Calculated properties

| formula | symmetry | system | theory | remark | result |
|---|---|---|---|---|---|
| WCoAl2 | P4/mmm | - | vdW-DF-C09 | - | DOS near EF (about ±0.2 eV) 0.533 states/eV per atom; avg. Fermi velocity vF 4.112 10⁵ m/s |
| Ag4Cu3In3 | Amm2 | under an applied pressure of 10 GPa | DFT (r2SCAN) | - | DOS near EF (about ±0.2 eV) 0.248 states/eV per atom |
| Zn4Se3S | Pm-3m | - | LAK | - | DOS near EF (about ±0.2 eV) 0.082 states/eV per atom |
| NiGeSe2 | P4mm | on the lattice of PbGeSe2 | rVV10 | - | DOS near EF (about ±0.2 eV) 0.981 states/eV per atom; avg. Fermi velocity vF 2.730 10⁵ m/s; spin polarization ratio near the Fermi energy -47.84 %; max. atomic spin moment ms 0.768 Bohr magnetons |
| Ti4IrNi3 | P4/mmm | - | DFT-PBE | - | DOS near EF (about ±0.2 eV) 1.264 states/eV per atom |
| CoSe | P6_3/mmc | - | DFT-PBEsol | - | DOS near EF (about ±0.2 eV) 0.917 states/eV per atom |
| TaNbSi2 | Immm | - | DFT-PBEsol | - | DOS near EF (about ±0.2 eV) 0.469 states/eV per atom; avg. Fermi velocity vF 7.517 10⁵ m/s; G_Hill 86.50 GPa; isotropic Young's modulus in the Voigt–Reuss–Hill (VRH) scheme 224.6 GPa; Poisson's ratio (Voigt–Reuss–Hill average) 0.298; longitudinal wave speed cL in a polycrystal 5.812 km/s |
| Ti2ZrCN2 | P3m1 | +2% strain along the [1-100] axis, no transverse cell relaxation | DFT-PBEsol | - | DOS near EF (about ±0.2 eV) 0.378 states/eV per atom; strain-induced change in total energy 6.179 meV atom⁻¹; uniaxial stress (+ tensile, − compressive) 9.491 GPa |
| Os4CdB4Pb | Cmmm | - | DFT-PBE | - | DOS near EF (about ±0.2 eV) 0.534 states/eV per atom |
| MnCoIr | Imma | - | DFT (r2SCAN) | not the ground state | DOS near EF (about ±0.2 eV) 0.812 states/eV per atom; spin polarization ratio near the Fermi energy -24.21 %; max. atomic spin moment ms 3.989 Bohr magnetons |
| PtAl3 | Cmmm | - | DFT-PBE | - | DOS near EF (about ±0.2 eV) 0.338 states/eV per atom |
| LuMg3 | Pm-3m | - | DFT-PBEsol | - | DOS near EF (about ±0.2 eV) 0.791 states/eV per atom; avg. Fermi velocity vF 5.299 10⁵ m/s |